Q: What does rev-vdW-DF2 give for the reaction IrCp(CO)2* → Ir(cyclo[CCHCHCHCH])(CO)2* + H* on Ir(111) precovered with 1.9 (Cp) per nm² (slab area 1.61 × 10⁻¹⁴ cm² per cell) (remark: this method missed its lab check on clean surfaces' barriers; the layer has a lower arrangement that the search missed)?
A: The transition-state energy referenced to the vapour-phase reactant is -2.49 eV and the coverage-induced shift of the transition-state energy from its clean-surface value, both relative to the gas phase is 0.37 eV.